Computed values

β-Si3N4 [#176], Si_N–Si_N complex, lowest-energy structure taken separately for each charge
functional: r2SCAN meta-GGA
remark: the pair may not be bound; not checked against measurements
Ω_rel for q = +2 with E_F at the valence-band maximum: 32.6 Å³
relaxation volume in charge state +2 with the Fermi level at the conduction band minimum: 37.2 Å³
formation energy shift per percent of tensile biaxial (001) strain, q = +2, at E_F = E_V: -1341 meV/%
first derivative of the defect formation energy with respect to tensile strain, [100] uniaxial stress, q = +2, Fermi level pinned at the top of the valence band: -387 meV/%

monoclinic HfO2, Lu_Hf–Ta_Hf complex, lowest-energy structure taken separately for each charge
functional: DD-r2SCAN
remark: not checked against measurements
Ω_rel for q = +1 with E_F at the valence-band maximum: 1.1 Å³
relaxation volume in charge state +1 with the Fermi level at the conduction band minimum: 2.4 Å³

Al3Sc [#221], H_i–v_Sc complex, in a hole beside the vacant site
functional: r2SCAN meta-GGA
relaxation volume V_rel calculated with a supercell of 216 lattice sites: -5.1 Å³
shortest defect–Sc distance: 2.01 angstrom
offset of the H atom from the centre of the vacant lattice site: 2.03 angstrom
net atomic charge of the H defect atom from Bader analysis: -1.21 e

zinc-blende GaAs [F-43m], interstitial Be, in the lowest form on its migration path
functional: r2SCAN meta-GGA
remark: this method missed its lab check
Ω_rel for q = +2 with E_F at the valence-band maximum: 11.4 Å³
relaxation volume in charge state +2 with the Fermi level at the conduction band minimum: 46.9 Å³

sinoite (Si2N2O), C_N–v_O complex, lowest-energy structure taken separately for each charge
functional: r2SCAN meta-GGA
remark: not checked against measurements
Ω_rel for q = -1 with E_F at the valence-band maximum: -0.4 Å³
relaxation volume in charge state -1 with the Fermi level at the conduction band minimum: -11.1 Å³
formation energy shift per percent of tensile biaxial (001) strain, q = -1, at E_F = E_V: 104 meV/%
first derivative of the defect formation energy with respect to tensile strain, [100] uniaxial stress, q = -1, Fermi level pinned at the top of the valence band: 123 meV/%

AlN, Y_Al–v_N complex, lowest-energy structure taken separately for each charge
functional: HSE06 hybrid DFT
remark: not checked against measurements
Ω_rel for q = +1 with E_F at the valence-band maximum: 9.1 Å³
relaxation volume in charge state +1 with the Fermi level at the conduction band minimum: 16.1 Å³
formation energy shift per percent of tensile biaxial (001) strain, q = +1, at E_F = E_V: -135 meV/%
dE_f/dε for uniaxial stress ∥ [100] (ε > 0 in tension, q = +1, E_F = E_VBM, min. over orientations): -63 meV/%
strain coefficient of the formation energy (tension positive) for uniaxial loading along [100] with free lateral relaxation, most positive over orientations, charge +1, Fermi level at E_V: -16 meV/%

InP, Mg_In–Sn_In complex, lowest-energy structure taken separately for each charge
functional: r2SCAN meta-GGA
V_rel (q = 0): -2.5 Å³
lower bound over defect orientations of the formation energy change per unit tensile biaxial strain in the (001) plane, defect charge 0: 7 meV/%
upper bound over defect orientations of the formation energy change per unit tensile biaxial strain in the (001) plane, defect charge 0: 11 meV/%
rate of change of the formation energy with uniaxial-stress tensile strain along [110], q = 0, lowest value over orientations: 3 meV/%
strain derivative of the defect formation energy for uniaxial stress along [110] (tensile strain positive), charge state 0, maximum over defect orientations: 5 meV/%

alpha-CaF2, Cr_i, at the energy minimum of the migration path
functional: HSE06 hybrid DFT
remark: not checked against measurements
Ω_rel for q = +3 with E_F at the valence-band maximum: 36.7 Å³
relaxation volume in charge state +3 with the Fermi level at the conduction band minimum: 73.3 Å³

cubic In2O3, Mg_In–v_In complex, lowest-energy structure taken separately for each charge
functional: HSE06 hybrid DFT
remark: the pair may not be bound; an unsure charge correction; not checked against measurements
Ω_rel for q = -3 with E_F at the valence-band maximum: 5.5 Å³
relaxation volume in charge state -3 with the Fermi level at the conduction band minimum: -12.4 Å³

4H-SiC, Si_C–v_C complex, lowest-energy structure taken separately for each charge
functional: DD-r2SCAN
remark: not checked against measurements
Ω_rel for q = +1 with E_F at the valence-band maximum: 13.3 Å³
relaxation volume in charge state +1 with the Fermi level at the conduction band minimum: 13.8 Å³
formation energy shift per percent of tensile biaxial (001) strain, q = +1, at E_F = E_V: -324 meV/%
dE_f/dε for uniaxial stress ∥ [100] (ε > 0 in tension, q = +1, E_F = E_VBM, min. over orientations): -205 meV/%
strain coefficient of the formation energy (tension positive) for uniaxial loading along [100] with free lateral relaxation, most positive over orientations, charge +1, Fermi level at E_V: -16 meV/%

cubic Y2O3, Hf_Y–H_i complex, lowest-energy structure taken separately for each charge
functional: HSE06 hybrid DFT
remark: not checked against measurements
V_rel (q = 0): -4.8 Å³
lower bound over defect orientations of the formation energy change per unit tensile biaxial strain in the (001) plane, defect charge 0: 37 meV/%
upper bound over defect orientations of the formation energy change per unit tensile biaxial strain in the (001) plane, defect charge 0: 52 meV/%
rate of change of the formation energy with uniaxial-stress tensile strain along [110], q = 0, lowest value over orientations: -3 meV/%
strain derivative of the defect formation energy for uniaxial stress along [110] (tensile strain positive), charge state 0, maximum over defect orientations: 40 meV/%

hexagonal La2O3, Zr_i, at the energy minimum of the migration path
functional: DFT (PBEsol)
remark: a rival form or path lies close; not checked against measurements
Ω_rel for q = +2 with E_F at the valence-band maximum: 12.8 Å³
relaxation volume in charge state +2 with the Fermi level at the conduction band minimum: 13.4 Å³

diamond cubic Si [Fd-3m], Sb on Si's site next to Zn on Si's site, in its lowest form at each charge
functional: DD-r2SCAN
Ω_rel for q = -1 with E_F at the valence-band maximum: 12.5 Å³
relaxation volume in charge state -1 with the Fermi level at the conduction band minimum: 15.2 Å³
formation energy shift per percent of tensile biaxial (001) strain, q = -1, at E_F = E_V: -98 meV/%
dE_f/dε for uniaxial stress ∥ [110] (ε > 0 in tension, q = -1, E_F = E_VBM, min. over orientations): -49 meV/%
strain coefficient of the formation energy (tension positive) for uniaxial loading along [110] with free lateral relaxation, most positive over orientations, charge -1, Fermi level at E_V: -42 meV/%

cubic BAs [F-43m], Bi on B's site, in its lowest form at each charge
functional: HSE06 hybrid DFT
remark: not checked against measurements
V_rel (q = 0): 27.9 Å³
rate of change of formation energy with (001) in-plane biaxial tensile strain at charge 0: -386 meV/%
rate of change of the formation energy with uniaxial-stress tensile strain along [110], q = 0, lowest value over orientations: -215 meV/%
strain derivative of the defect formation energy for uniaxial stress along [110] (tensile strain positive), charge state 0, maximum over defect orientations: -164 meV/%

cubic Sc2O3, Zr_i, at the energy minimum of the migration path
functional: DFT (PBEsol)
remark: not checked against measurements
Ω_rel for q = +4 with E_F at the valence-band maximum: 16.8 Å³
relaxation volume in charge state +4 with the Fermi level at the conduction band minimum: 20.7 Å³

wurtzite ZnO [P63mc], S on O's site next to a vacancy of O, in the lowest form on its migration path
functional: DFT (PBEsol)
remark: a rival form or path lies close; not checked against measurements
Ω_rel for q = +2 with E_F at the valence-band maximum: 25.3 Å³
relaxation volume in charge state +2 with the Fermi level at the conduction band minimum: 28.5 Å³